Computed values

Crystal, Symmetry, Functional, Result
CaIn2O4, Fd-3m, r2SCAN meta-GGA, volume 14.3 Å³/atom
CoNiCuGa2 intermetallic, P3m1, GGA-PBEsol, ΔEf -0.18 eV atom⁻¹